{"compound": "MgGeP2O8", "space_group": "C2/m, no. 12", "system": "+2% [001] uniaxial strain, lateral dimensions fixed", "method": "DFT-LDA", "elastic strain energy [meV atom⁻¹]": 1.664, "uniaxial stress σ (positive in tension) [GPa]": 2.556}
{"compound": "InGa3N4", "space_group": "P-4m2, no. 115", "system": "+0.75% uniaxial strain parallel to [100]", "method": "GFN1-xTB (tight binding)", "elastic strain energy [meV atom⁻¹]": 0.316, "uniaxial stress σ (positive in tension) [GPa]": 0.933}
{"compound": "BaCaIn2Al2Te8", "space_group": "P422, no. 89", "system": "-3% equibiaxial strain in (001)", "method": "r²SCAN", "elastic strain energy [meV atom⁻¹]": 11.07, "mean in-plane stress σ_∥ (positive = tensile) [GPa]": -1.747}
{"compound": "HfSnPt2Se8", "space_group": "P2/m, no. 10", "system": "-1.2% uniaxial strain parallel to [100]", "method": "vdW-DF-cx", "elastic strain energy [meV atom⁻¹]": 0.923, "uniaxial stress σ (positive in tension) [GPa]": -1.036}
{"compound": "Mg2CdHgSe4", "space_group": "Pm, no. 6", "system": "+1.5% biaxial strain parallel to (100), zero out-of-plane strain", "method": "r²SCAN", "elastic strain energy [meV atom⁻¹]": 2.967, "mean in-plane stress σ_∥ (positive = tensile) [GPa]": 1.065}
{"compound": "Li4CuNBrCl", "space_group": "Imm2", "system": "+1% biaxial strain in the (010) plane, other dimensions held", "method": "WC", "elastic strain energy [meV atom⁻¹]": 1.278, "mean in-plane stress σ_∥ (positive = tensile) [GPa]": 1.220}
{"compound": "In2GaAsPSb", "space_group": "Cm, no. 8", "system": "strained +2.25% in shear between [100] and [010]", "method": "r²SCAN", "elastic strain energy [meV atom⁻¹]": 1.100, "τ_shear [GPa]": 0.569}
{"compound": "In2Al2P3As", "space_group": "R3m, no. 160", "system": "+2% [0001] uniaxial strain, lateral dimensions fixed", "method": "PET-OMat-S+D3(BJ) (machine-learned potential)", "elastic strain energy [meV atom⁻¹]": 3.835, "uniaxial stress σ (positive in tension) [GPa]": 2.650}
{"compound": "GeSi3", "space_group": "R3m, no. 160", "system": "+0.8% equibiaxial strain in (0001)", "method": "Tersoff (force field)", "elastic strain energy [meV atom⁻¹]": 1.689, "mean in-plane stress σ_∥ (positive = tensile) [GPa]": 1.624}
{"compound": "In3AlP2As2", "space_group": "Amm2", "system": "+1.5% uniaxial strain along [001], other dimensions held", "method": "r²SCAN", "elastic strain energy [meV atom⁻¹]": 1.742, "uniaxial stress σ (positive in tension) [GPa]": 1.444}
{"compound": "RuPtO4", "space_group": "Cmmm", "system": "-2.4% biaxial strain in the (001) plane", "method": "HISS", "elastic strain energy [meV atom⁻¹]": 19.96, "mean in-plane stress σ_∥ (positive = tensile) [GPa]": -13.30}
{"compound": "Cs2H2FCl3", "space_group": "Fmm2, no. 42", "system": "-2.4% uniaxial strain parallel to [100]", "method": "PET-OMat-S (machine-learned potential)", "elastic strain energy [meV atom⁻¹]": 0.701, "uniaxial stress σ (positive in tension) [GPa]": -0.337}